Simulation summary

## reaction CH3OH* → CH3* + OH* on Rh(211) precovered with 1.7 hfac per nm², 1.78 nm² cell, hfac: hexafluoroacetylacetonate
harmonic transition-state theory on r²SCAN+rVV10//rev-vdW-DF2 results
remark: the same calculation in rev-vdW-DF2 missed its lab check on clean surfaces' barriers; the layer has a lower arrangement that the search missed; the search may have missed a lower arrangement of the layer; any barrier to entering the layer is left out; the slab's lower magnetic state isn't used
log10 of the reaction probability per collision from the gas (300 °C, if the layer doesn't block it): -4.3

## SiC in P63mc, W on Si's site at the C core of the basal 90° Shockley partial, 4H polytype, Burgers vector 1/3⟨1-100⟩, line along ⟨11-20⟩, glide plane (0001), core structure: glide set, with the double-period reconstruction, one defect per 12.3 Å of line
HSE06 on r²SCAN geometries results
remark: the same calculation in r2SCAN missed its lab check in Si
binding energy to the dislocation (positive if they attract, Fermi level 0.49 eV above the valence band): 0.80 eV
binding energy to the dislocation (positive if they attract, Fermi level 2.91 eV above the valence band): 2.83 eV

## amorphous HfSiO4, reaction Hf-O + CH3OH → Hf-OCH3 + H-O of one molecule with one Hf-O bond, at one 2.11 Å bond picked as typical, with the attacked Hf bonded to 6 O, and the leaving O to 1 Si and 2 Hf at angles of 92° and 135° to the bond
r²SCAN+rVV10 results
remark: barely checked against measurements; a learned potential made the glass; other bonds change too; probably about 0.2 eV too low, to judge by coupled cluster on molecules; the search is unsure in glasses with a metal; the attacked bond doesn't fully break
transition-state energy (relative to the free gas and the empty glass): 1.36 eV
activation barrier (from the molecule's lowest state beside the bond): 1.11 eV

## loss of SiH3 from adsorbed SiH3CH3, giving CH3* and SiH3*, on Si-terminated NiSi2(111) already carrying 1.7 PF3 per nm², slab cell with a surface area of 1.15 nm²
harmonic transition-state theory on RPBE//rev-vdW-DF2 results
remark: the reactant is unbound in this method, so this means little
log10 of the forward rate constant in s⁻¹ (200 °C): -8.5
log10 of the forward rate constant in s⁻¹ (300 °C): -5.1
log10 of the forward rate constant in s⁻¹ (400 °C): -2.7

## Q³ α-cristobalite SiO2(101) surface (4.9 SiOH nm⁻²), band of the O-H stretch of OH bonded to Hf (one mode per cell) at the reacting site after the step Hf-O-H* + TiCl4 → Hf-O-TiCl3* + HCl (earlier: HfCl4 binds at O-H and loses Cl as HCl, then H2O replaces the grafted group's Cl with OH, releasing HCl (three times)), 1.6 nm² per periodic cell
DFT-PBEsol results
remark: not checked against measurements; the product may have lower forms
infrared intensity (per cell, field normal to the surface): 34 km/mol

## AlAs in F-43m, under a constant hydrostatic tension of 2 GPa, in shear on (111) along [11-2], other stresses relaxed, stress and strain counted from the hydrostatic state
RPBE results
true shear stress (at 1.4% shear strain): 0.44 GPa
true shear stress (at 3.5% shear strain): 1.08 GPa
true shear stress (at 7% shear strain): 2.04 GPa
true shear stress (at 10.5% shear strain): 2.88 GPa
true shear stress (at 14% shear strain): 3.60 GPa
true shear stress (at 17.5% shear strain): 4.22 GPa

## C-type Y2O3, Zr incorporated on the Y sublattice, charge 0, spin 1/2, on the Y site with 6 O at a mean 2.28 Å, about C3 symmetry, nucleus: Y with 6 O at 2.24 to 2.34 Å, 3.81 Å from the atom with the most spin, mean of 3 alike
hybrid DFT (HSE06) results
net spin on the atom (in its Voronoi cell): 0.050 electrons
net s spin on the atom (in its PAW sphere): 0.001 electrons
net p spin on the atom (in its PAW sphere): 0.007 electrons
net d spin on the atom (in its PAW sphere): 0.025 electrons
net f spin on the atom (in its PAW sphere): 0.003 electrons

## amorphous indium zinc oxide with an atomic In:Zn ratio of 1:1, O atom (bonded to 1 In and 3 Zn at 1.93 to 2.29 Å), sample 5, generated by quenching, no defect introduced
LAK on r²SCAN geometries results
remark: such values missed their lab check; a learned potential made the glass
quadrupole coupling C_Q of ¹⁷O: -2.51 MHz

## gaseous WCl5(OSiMe3), name: pentachloro(trimethylsiloxo)tungsten
ωB97M-V//ωB97X-D3(BJ) results
remark: not checked against measurements; the ion is at best metastable
adiabatic ionization energy: 9.43 eV

## clean Mo(110), band of the symmetric Mo-C stretch of CH3 bonded to three Mo (one mode per cell) at the reacting site after the step InMe3 → InMe2* + Me*, 1.1 nm² per periodic cell
r²SCAN+rVV10 results
remark: not checked against measurements; the product may have lower forms
infrared intensity (per cell, field normal to the surface): 0.0 km/mol

## freestanding (010)-oriented antipolar Pbca HfO2 thin film with a thickness of 5 cation layers, indices based on a 10.0 × 5.2 × 5.0 Å unit cell, bare surfaces
one-shot HSE06 on r²SCAN+rVV10 orbitals and geometries results
remark: not checked against measurements; it may have no barrier to the lower form; only metastable
surface energy (mean of both faces): 1.77 J/m²
energy relative to the bulk monoclinic (P21/c) phase: 611.2 meV per cation

## O-site vacancy in the amorphous phase of SnO2
DD-PBE0 results
remark: a learned potential made the glass; not checked against measurements; some of its traps are shallow in r2SCAN, and may ionise in a larger cell; at some sites another trap is over 1 eV lower
standard deviation over sites of the transition level (+2/0): 0.60 eV
standard deviation over sites of the transition level (+2/0, after any downhill hop at each charge): 0.54 eV
standard deviation over sites of the transition level (+2/0, with both charges kept at one site): 0.53 eV

## Ru(0001) surface reaction step RuCl2(CO)3(s) + Si(CH3)3(s) → RuCl(CO)3(s) + SiCl(CH3)3(s), with (s) denoting an adsorbed surface species
harmonic transition-state theory on optB88-vdW//rev-vdW-DF2 results
remark: the same calculation in rev-vdW-DF2 missed its lab check on barriers; a ligand is bound by another atom than usual; an earlier saddle may be higher
log10 of the backward rate constant in s⁻¹ (300 °C, per site at unit coverages): 1.7

## the reaction Ni(CH2CHCH2)(Cp)* + H* → Ni(CH2CHCH2)* + CpH* on Al-terminated NiAl(100)
RPBE//rev-vdW-DF2 results
remark: only an estimate, as no saddle converged
activation barrier from the separately adsorbed reactants: 0.77 eV

## an O vacancy with added N near the interface of amorphous SiO2 on amorphous InGaZnO4, 1.3 Å into the amorphous InGaZnO4 from interface 1
HISS results
remark: one site in one model; the passivant doesn't stay bonded at the defect; includes a wider rearrangement of the stack; an unsure charge correction; the same calculation in HSE06 missed its lab check
transition level above valence band of amorphous InGaZnO4 (+5/0): 2.43 eV
transition level above valence band of amorphous InGaZnO4 (+4/0): 2.43 eV

## β-Si3N4, vacancy–Hf complex (Vac_N–Hf_Si), charge 0, spin 1/2, on the N site with 3 Si at a mean 1.73 Å, about Cs symmetry, nucleus: Si with 3 N at 1.72 to 1.79 Å, 2.66 Å from the atom with the most spin
hybrid DFT (HSE06) results
net spin on the atom (in its Voronoi cell): 0.199 electrons
net s spin on the atom (in its PAW sphere): 0.035 electrons
net p spin on the atom (in its PAW sphere): 0.068 electrons
net d spin on the atom (in its PAW sphere): 0.008 electrons